## Si: the Si(001) surface with 1 Br, 1 P and 1 Si added, structure 15bf5d
PBEsol results
relative energy (starting structure = 0): -1.39 eV

## HfO2: polar orthorhombic HfO2 with 2 La and 2 H added, and 2 Hf and 1 O removed, in charge state −2, structure d4f65c
PBEsol results
relative energy (starting structure = 0): -4.60 eV